{"formula": "Cl-exchanged Si(110):H (one H per top Si atom) with 0.8 H per nm² converted to Cl", "case": "reaction H(surface) + 1/2 Cl2(g) → Cl(surface) + 1/2 H2(g), 1.25 nm² supercell", "xc": "HSE06//r2SCAN+rVV10", "remark": "r2SCAN+rVV10 missed its lab check on metals", "mean differential reaction energy over the range from zero to this coverage [eV]": -1.59}
{"formula": "gas-phase reaction SiF4(NMe3) → SiF4 + NMe3", "xc": "a collision-limit estimate on CCSD(T)//PBE0-D3(BJ)", "remark": "not checked against measurements; at the collision or kT/h limit", "upper limit of log10 k∞ (k∞ in s⁻¹) at 200 °C": 13.0}
{"formula": "amorphous SiO2 with 4.1 OH per nm²", "case": "Hf atom (in C6H16HfN2; bonded to 2 N, and to 2 O of the surface) of the adsorbed product of the step O-H* + O-Hf(NEtMe)3* → (O)2Hf(NEtMe)2* + HNEtMe (earlier: Hf(NEtMe)4 binds at O-H and loses NEtMe as HNEtMe), coverage 0.69 per nm²", "xc": "r2SCAN ΔSCF on r2SCAN+rVV10 geometries", "remark": "its lab check passed, but had no case like this; one small patch, and a learned potential made the glass; the surface is metastable, as it has a lower form; its calibration, in a metal, may not carry over; the product may have lower forms; less sure for a transition metal in a compound", "Hf 4f7/2 core ionization energy (relative to the vacuum level of the surface with no adsorbate, calibrated using one experimental peak) [eV]": 21.52}
{"formula": "Si3Ge (P-4m2) with Al on 1.04% of the Si sites (3.8×10²⁰ cm⁻³)", "case": "ordered alloy, periodic array of neutral dopants, site beside 2 Si and 2 Ge, at the undoped r2SCAN lattice, site symmetry mm2, no spin-orbit coupling", "xc": "TASK on r2SCAN geometries", "remark": "the same calculation in HSE06 missed its lab check; another form is close in energy, and other methods may prefer it", "calculated bandgap shift upon doping, measured between the host-like band edges [eV]": -0.046}